Simulation summary

terbium osmium boride TbOsB2 (Pnma)
functional: PBE
density: 12.20 g/cc
ΔE vs. competing phases: -5 meV atom⁻¹
total DOS at the Fermi energy: 0.44 per eV per atom